## orthorhombic Sr$_2$Mn$_2$Pb in #55
GGA-PBE results
enthalpy of formation: 0.24 eV atom⁻¹